crystal & system & method & remark & result \\
\hline
a rearranged form of amorphous Si3N4 with NH2 and NH, after replacing 1.7 NH2 per nm² by Br & 1.16 nm² cell & r2SCAN+rVV10 & one patch of a glass that a learned potential made & Q$_{Bader}$ (mean) of added Br bound to 1 Si -0.73 e; d(Br-Si), mean for added Br bonded to 1 Si 2.286 angstrom \\
originally unterminated anatase TiO$_{2}$(101) in which 5.2 oxygen atoms per nm² have each been exchanged for 2 chlorine & 1.16 nm² supercell & r2SCAN+rVV10 & - & Q$_{Bader}$ (mean) of added Cl bound to 1 Ti -0.48 e; d(Cl-Ti), mean for added Cl bonded to 1 Ti 2.227 angstrom \\
Rh(111) surface carrying 5.4 adsorbed hydrogen atoms per nm², with no termination before adsorption & 0.75 nm² supercell & r2SCAN+rVV10 & its electronic state is in doubt; r2SCAN+rVV10's magnetism here may be an artefact & average Bader charge of added H at an fcc hollow site, bonded to 3 Rh -0.18 e; average distance between an added H atom in an fcc hollow and its 3 bonded Rh neighbors 1.844 angstrom \\
Al(111) surface carrying 10.9 adsorbed nitrogen atoms per nm², with no termination before adsorption & 0.83 nm² supercell & r2SCAN+rVV10 & a rebuilt layer, which a real surface needn't reach & Q$_{Bader}$ (mean) of added N bound to 3 Al -2.44 e; d(N-Al), mean for added N bonded to 3 Al 1.795 angstrom \\
4H-SiC(0001), with one H on each top Si atom, after adsorbing 4.1 H per nm² & 0.98 nm² supercell & r2SCAN+rVV10 & a rebuilt layer, which a real surface needn't reach; on the hexagonally stacked one of this polytype's two terraces & Q$_{Bader}$ (mean) of added H bound to 1 C 0.02 e; d(H-C), mean for added H bonded to 1 C 1.089 angstrom \\
Ru(0001) surface carrying 7.9 adsorbed oxygen atoms per nm², with no termination before adsorption & 0.76 nm² supercell & r2SCAN+rVV10 & - & mean Bader charge (added O bonded to 3 Ru, in an hcp hollow) -0.86 e; mean O-Ru bond length (added O bonded to 3 Ru, in an hcp hollow) 1.986 Å \\
Si0.5Ge0.5(100), with OH on each dimer's Si and H on its Ge, on alternate sides of the row, after replacing 1.6 OH per nm² by F & 1.23 nm² supercell & r2SCAN+rVV10 & one random arrangement of the alloy & Q$_{Bader}$ (mean) of added F bound to 1 Si -0.89 e; d(F-Si), mean for added F bonded to 1 Si 1.612 angstrom \\
originally adsorbate-free (111) facet of bixbyite In$_{2}$O$_{3}$ after an uptake of 5.1 HBr per nm² & 1.78 nm² supercell & r2SCAN+rVV10 & a rebuilt layer, which a real surface needn't reach & Q$_{Bader}$ (mean) of added H bound to 1 O 0.61 e; d(H-O), mean for added H bonded to 1 O 0.982 angstrom \\
initially clean RuAl(110) after adsorption of 1.0 Cl atoms per nm² & 1.00 nm² supercell & r2SCAN+rVV10 & r2SCAN+rVV10's magnetism here may be an artefact & mean Bader charge (added Cl bonded to 1 Al and 2 Ru) -0.66 e; mean Cl-Ru bond length (added Cl bonded to 1 Al and 2 Ru) 2.491 Å; mean Cl-Al bond length (added Cl bonded to 1 Al and 2 Ru) 2.410 Å \\
pristine AlN(10$\bar{1}$0) after adsorption of 3.2 HCl/nm² & 0.93 nm² supercell & r2SCAN+rVV10 & - & Q$_{Bader}$ (mean) of added H bound to 1 N 0.40 e; d(H-N), mean for added H bonded to 1 N 1.024 angstrom \\
hydroxylated α-Al2O3(0001), with 15.3 bridging OH per nm², after adsorbing 2.9 HF per nm² & 1.37 nm² cell & r2SCAN+rVV10 & a rebuilt layer, which a real surface needn't reach & Q$_{Bader}$ (mean) of added H bound to 1 O 0.61 e; d(H-O), mean for added H bonded to 1 O 0.977 angstrom \\
rearranged form of bare β-Ga2O3(010), after replacing 7.3 O per nm² by S & 1.37 nm² supercell & r2SCAN+rVV10 & a rebuilt layer, which a real surface needn't reach & Q$_{Bader}$ (mean) of added S bound to 3 Ga -0.87 e; d(S-Ga), mean for added S bonded to 3 Ga 2.341 angstrom \\
H-terminated Si(111) (one H per top Si atom) with 5.2 H per nm² replaced by Br & 1.15 nm² supercell & r2SCAN+rVV10 & - & Q$_{Bader}$ (mean) of added Br bound to 1 Si -0.67 e; d(Br-Si), mean for added Br bonded to 1 Si 2.237 angstrom \\
α-quartz SiO2(0001) with 9.7 geminal silanols per nm², after replacing 6.3 OH per nm² by Cl & 1.44 nm² cell & r2SCAN+rVV10 & - & Q$_{Bader}$ (mean) of added Cl bound to 1 Si -0.77 e; d(Cl-Si), mean for added Cl bonded to 1 Si 2.031 angstrom \\
hydroxylated MgO(111) with 13.1 bridging OH/nm², plus 1.1 adsorbed HF/nm² & 0.92 nm² supercell & r2SCAN+rVV10 & a rebuilt layer, which a real surface needn't reach & Q$_{Bader}$ (mean) of added F bound to 3 Mg -0.91 e; d(F-Mg), mean for added F bonded to 3 Mg 2.026 angstrom \\
F-substituted, OH-terminated amorphous InGaZnO$_{4}$ (rearranged, 0.9 OH nm⁻² replaced) & 1.16 nm² supercell & r2SCAN+rVV10 & one patch of a glass that a learned potential made & Q$_{Bader}$ (mean) of added F bound to 1 Ga -0.77 e; d(F-Ga), mean for added F bonded to 1 Ga 1.787 angstrom \\
W(110) surface carrying 21.2 adsorbed fluorine atoms per nm², with no termination before adsorption & 0.85 nm² supercell & r2SCAN+rVV10 & a rebuilt layer, which a real surface needn't reach & Q$_{Bader}$ (mean) of added F bound to 2 W -0.68 e; d(F-W), mean for added F bonded to 2 W 2.080 angstrom \\
N adsorbed on clean Ge(100)-p(2×2) with tilted dimers, 9.4 atoms/nm² & 1.28 nm² supercell & r2SCAN+rVV10 & a rebuilt layer, which a real surface needn't reach & mean net Bader charge on added N coordinated to 3 Ge and lying more than 0.6 Å below at least one of them -1.56 e; avg. N-Ge bond length (added N bonded to 3 Ge, ≥1 of them over 0.6 Å above it) 1.883 angstrom \\
Pt(111) surface carrying 5.0 adsorbed oxygen atoms per nm², with no termination before adsorption & 0.80 nm² supercell & r2SCAN+rVV10 & r2SCAN+rVV10's magnetism here may be an artefact & average Bader charge of added O at an fcc hollow site, bonded to 3 Pt -0.73 e; average distance between an added O atom in an fcc hollow and its 3 bonded Pt neighbors 2.021 angstrom \\
Cu(111) surface carrying 18.2 adsorbed hydrogen atoms per nm², with no termination before adsorption & 0.66 nm² supercell & r2SCAN+rVV10 & - & average Bader charge of added H at an fcc hollow site, bonded to 3 Cu -0.27 e; average distance between an added H atom in an fcc hollow and its 3 bonded Cu neighbors 1.684 angstrom \\
surface-aminated monoclinic HfO$_{2}$(001) with 3.8 × 10¹⁴ bridging NH$_{2}$/cm² and 3.8 × 10¹⁴ bridging OH/cm², after adsorption of 1.9 × 10¹⁴ HCl/cm² & 1.05 nm² supercell & r2SCAN+rVV10 & a rebuilt layer, which a real surface needn't reach; the starting surface has a lower form & Q$_{Bader}$ (mean) of added Cl bound to 2 Hf -0.73 e; d(Cl-Hf), mean for added Cl bonded to 2 Hf 2.689 angstrom \\
pristine GaN(10$\bar{1}$0) after adsorption of 4.1 HCl/nm² & 0.99 nm² supercell & r2SCAN+rVV10 & - & Q$_{Bader}$ (mean) of added Cl bound to 1 Ga -0.63 e; d(Cl-Ga), mean for added Cl bonded to 1 Ga 2.172 angstrom \\
hydroxylated wurtzite ZnO(0001), with 5.6 bridging OH per nm², after adsorbing 5.5 HCl per nm² & 1.08 nm² cell & r2SCAN+rVV10 & a rebuilt layer, which a real surface needn't reach; the polar slab has an unscreened field & Q$_{Bader}$ (mean) of added H bound to 1 O 0.63 e; d(H-O), mean for added H bonded to 1 O 0.981 angstrom \\
HBr/m-ZrO$_{2}$($\bar{1}$11) at a coverage of 1.5 HBr per nm², starting from the clean surface & 1.33 nm² supercell & r2SCAN+rVV10 & - & Q$_{Bader}$ (mean) of added Br bound to 1 Zr -0.70 e; d(Br-Zr), mean for added Br bonded to 1 Zr 2.764 angstrom \\
fluorinated rutile SnO2(110), with 4.7 terminal F and 4.7 bridging F per nm², after replacing 2.3 O per nm² by 2 F each & 1.29 nm² cell & r2SCAN+rVV10 & a rebuilt layer, which a real surface needn't reach; sensitive to the slab's thickness & Q$_{Bader}$ (mean) of added F bound to 1 Sn -0.68 e; d(F-Sn), mean for added F bonded to 1 Sn 1.886 angstrom \\
initially clean NiAl(110) after adsorption of 4.3 Br atoms per nm² & 0.92 nm² supercell & r2SCAN+rVV10 & - & mean Bader charge (added Br bonded to 1 Al and 2 Ni) -0.61 e; mean Br-Ni bond length (added Br bonded to 1 Al and 2 Ni) 2.551 Å; mean Br-Al bond length (added Br bonded to 1 Al and 2 Ni) 2.510 Å \\
initially bare Pd(110), after adsorbing 14.0 Cl per nm² & 0.86 nm² cell & r2SCAN+rVV10 & a rebuilt layer, which a real surface needn't reach; its electronic state is in doubt; r2SCAN+rVV10's magnetism here may be an artefact & mean net Bader charge on added Cl coordinated to 2 Pd and lying more than 0.6 Å below at least one of them -0.39 e; avg. Cl-Pd bond length (added Cl bonded to 2 Pd, ≥1 of them over 0.6 Å above it) 2.346 angstrom \\
initially bare InP(110), after adsorbing 2.0 HBr per nm² & 1.47 nm² cell & r2SCAN+rVV10 & - & Q$_{Bader}$ (mean) of added Br bound to 1 In -0.57 e; d(Br-In), mean for added Br bonded to 1 In 2.520 angstrom \\
(010) surface of α-MoO$_{3}$ with 7.0 HF per nm² adsorbed on the clean surface & 1.29 nm² supercell & r2SCAN+rVV10 & a rebuilt layer, which a real surface needn't reach; the slab may be too thin & Q$_{Bader}$ (mean) of added F bound to 1 Mo -0.60 e; d(F-Mo), mean for added F bonded to 1 Mo 1.858 angstrom \\
Mo(110) surface carrying 7.2 adsorbed fluorine atoms per nm², with no termination before adsorption & 0.84 nm² supercell & r2SCAN+rVV10 & - & Q$_{Bader}$ (mean) of added F bound to 3 Mo -0.75 e; d(F-Mo), mean for added F bonded to 3 Mo 2.253 angstrom \\
originally adsorbate-free (111) facet of bixbyite Y$_{2}$O$_{3}$ after an uptake of 0.5 HCl per nm² & 1.94 nm² supercell & r2SCAN+rVV10 & - & Q$_{Bader}$ (mean) of added Cl bound to 3 Y -0.82 e; d(Cl-Y), mean for added Cl bonded to 3 Y 2.934 angstrom \\